Calculated properties

Formula & Symmetry & Theory & Calculated smallest direct gap [eV] \\
\hline
AsSb3Se4Te2 & R3m & r2SCAN+rVV10 & 0.439 \\